Calculated properties

| formula | space group | case | method | remark | result |
|---|---|---|---|---|---|
| Al₂O₃ film on the Si(001) substrate | - | O vacancy (charge +2; 3.8 Å into the amorphous Al2O3 from the interface; nearest its centre are Al at 2.0 Å, O at 2.0 Å and O at 2.4 Å) in a stack | PBEsol on HSE06 geometries | atoms' shifts narrowly missed their lab check; one small model of the interface; includes a wider rearrangement of the stack; an unsure alignment | initial-state Al 2p binding energy shift due to the defect, for a single atom 2.0 Å from the defect centre 0.71 eV; initial-state O 1s binding energy shift due to the defect, for a single atom 2.0 Å from the defect centre 0.74 eV; initial-state O 1s binding energy shift due to the defect, for a single atom 2.4 Å from the defect centre 0.70 eV; change in O 1s binding energy on introducing the defect (initial-state model, single atom, lower in value of 2 kinds of site 2.7 Å from the defect centre) 0.14 eV; defect-induced ΔEB(O 1s) (initial state, one atom 2.7 Å from the defect center, higher of 2 distinct values there) 1.19 eV; initial-state O 1s binding energy shift due to the defect, for a single atom 2.8 Å from the defect centre 0.37 eV |
| N-vacancy–2H complex near the interface of a SiO₂ overlayer on the polar Al₀.₂₅Ga₀.₇₅N faces | - | 1.3 Å into the Al0.25Ga0.75N from interface 1, the metal face, (0001), of Al0.25Ga0.75N against SiO2 | HSE06 | one site in one model; its depth differs with its charge | net spin magnetic moment in charge state -2 1 μB; peak single-atom spin from Hirshfeld population analysis, on Ga, in the -2 charge state 0.42 μB |
| dimerized Si(100) (2×1) with a single H chemisorbed on every dimer atom | - | one impact of a neutral 50 eV Ar atom, incident at 75° from the normal, on a line that passes 1.61 Å from H 1.4 Å above the top and 0.75 Å from H 1.4 Å above the top, slab at 0 K, at the moment of the greatest force on the projectile | r2SCAN+rVV10 on r2SCAN geometries | not checked against measurements; one trajectory, not a mean | E_pot − E_pot(slab at rest, projectile at ∞) 8.50 eV |
| AlH(CH₃)₂(ads) → AlH(CH₃)(ads) + CH₃(ads) on Al₃Ti(110) (Al termination, I precoverage 6.4 nm⁻²) | - | 1.4 nm² cell | RPBE//rev-vdW-DF2 | the surface itself rearranges; the layer rearranges into a lower form than its reference; an adsorbed state may be short-lived; the layer has a lower arrangement that the search missed; counts from the reactant's rearranged layer | activation energy from the adsorbed reactant 0.75 eV |
| reaction Hf(NH2)CpCl2* → Hf(HCl)Cp(NH)Cl* on Hf/N-terminated HfN(100) | - | - | rev-vdW-DF2 | this method puts whole depositions too far uphill | ΔrE for separately adsorbed species 2.79 eV |
| reaction Cu(CH3)* → Cu* + CH3* on Al/Cu-terminated θ-CuAl2(101) | - | - | harmonic transition-state theory on rev-vdW-DF2 | this method missed its lab check on barriers | 200 °C forward rate constant, log10(k/s⁻¹) 12.4; 300 °C forward rate constant, log10(k/s⁻¹) 12.5; 400 °C forward rate constant, log10(k/s⁻¹) 12.5; log₁₀(k_−1/s⁻¹), reverse step, per site with θ = 1 for each reacting adsorbate, T = 300 °C 9.9 |
| wurtzite BeO | P63mc | F on O's site next to a vacancy of Be, in its lowest form at each charge | DD-r2SCAN | not checked against measurements | relaxation volume in charge state -1 with the Fermi level at the valence band maximum 3.3 Å³; relaxation volume in charge state -1 with the Fermi level at the conduction band minimum -4.8 Å³; slope of defect formation energy vs. (001) biaxial tensile strain, charge state -1, Fermi level at VBM -142 meV/%; strain derivative of the defect formation energy for uniaxial stress along [100] (tensile strain positive), charge state -1, EF at the VBM, minimum over defect orientations -58 meV/%; max. dE_f/dε over orientations (uniaxial stress ∥ [100], tensile ε > 0, q = -1, EF = E_VBM) -51 meV/% |
| amorphous In-Ga-Zn oxide (In:Ga:Zn = 5:1:3) | - | O atom (bonded to 3 In and 1 Zn; 2.56 Å from the defect) at interstitial H (charge +1; as a hydroxyl; nearest metals Zn at 2.3 Å, Zn at 2.4 Å, Zn at 2.6 Å, In at 2.8 Å and Zn at 3.0 Å) | r2SCAN | such values missed their lab check; a learned potential made the glass | ¹⁷O QCC (C_Q) -2.51 MHz; asymmetry parameter η of the electric field gradient tensor 0.60 |